Computed values

Within r2SCAN, a (100)-oriented Cs₂Bi₂V₂WO₁₂ surface in C2/c, No. 15 is found to have a surface energy of 0.32 J m⁻².

The (010) surface of W2Si3O12 in Pbcn was studied in r2SCAN, where its surface energy equals 0.98 J m⁻².

Within r2SCAN, a (001)-oriented Ni₁₄O₁₅ surface in C2/m, No. 12 is found to have a surface energy of 1.46 J m⁻².

Within r2SCAN, a (102)-oriented Li₂Cu₄TaVS₈ surface in P4̄2m, No. 111 (remark: may be polar) is found to have a surface energy of 0.55 J m⁻².

a (121)-oriented Sr₂LuTaN₄ surface in P2/c, No. 13 was studied in r2SCAN, where its surface energy equals 0.70 J m⁻².

Within r2SCAN+rVV10, a (013)-oriented K₂PdPoSe surface in Imm2, No. 44 (remark: may be polar) is found to have a surface energy of 0.47 J m⁻².

a (011̄2)-oriented Bi₂CoFeO₆ surface in R3, No. 146 was studied in r2SCAN, where its surface energy equals 0.75 J m⁻².

Within r2SCAN+rVV10, a (010)-oriented Zn₄In₂As₃I₅ surface in Amm2, No. 38 is found to have a surface energy of 0.49 J m⁻².

Within r2SCAN+rVV10, a (110)-oriented BaTe₃O₈ surface in P4₂/m, No. 84 is found to have a surface energy of 0.75 J m⁻².

a (0001)-oriented Pt₅Te₆ surface in R3̄m, No. 166 was studied in r2SCAN+rVV10, where its surface energy equals 0.34 J m⁻².

Within r2SCAN+rVV10, the (110) surface of Sc3PS3 in Pm-3m is found to have a surface energy of 0.93 J m⁻².

a (111̄)-oriented LaInBi₂ surface in P2₁/m, No. 11 was studied in r2SCAN (remark: perhaps lowered by a distortion), where its surface energy equals 0.56 J m⁻².

a (101̄)-oriented Ca₅Sm₂Rh surface in P2₁/m, No. 11 was studied in PBEsol, where its surface energy equals 0.56 J m⁻².

Within r2SCAN, a (100)-oriented CaPbLuTaO₆ surface in P2₁, No. 4 is found to have a surface energy of 1.11 J m⁻².

a (100)-oriented TlAlGeSiO₆ surface in I4₁/a, No. 88 was studied in r2SCAN, where its surface energy equals 0.99 J m⁻².

Within r2SCAN+rVV10, a (001)-oriented Mo₂Tc surface in I4/mmm, No. 139 is found to have a surface energy of 3.38 J m⁻².

Within r2SCAN, the (10-11) surface of YAs in P-6m2 is found to have a surface energy of 1.06 J m⁻².

Within r2SCAN, the (201) surface of CuGaGeSiAs2P2 in P1 is found to have a surface energy of 0.89 J m⁻².

a (331)-oriented full-Heusler MnCo₂As surface was studied in r2SCAN, where its surface energy equals 1.73 J m⁻².

Within r2SCAN, a (001)-oriented Li₂O surface in I4₁/amd, No. 141 is found to have a surface energy of 0.70 J m⁻².

a (100)-oriented BaSbTe₃ surface in P2₁2₁2₁, No. 19 was studied in r2SCAN, where its surface energy equals 0.33 J m⁻².

Within r2SCAN+rVV10, a (011̄5)-oriented ordered MgSe₀.₇₅S₀.₂₅ surface in R3̄m, No. 166 is found to have a surface energy of 0.67 J m⁻².

a (111)-oriented Rb₂LiGaF₆ surface in Fm3̄m, No. 225 was studied in r2SCAN, where its surface energy equals 0.35 J m⁻².

a (010)-oriented CsBaVO₄ surface in P2₁2₁2₁, No. 19 was studied in r2SCAN, where its surface energy equals 0.47 J m⁻².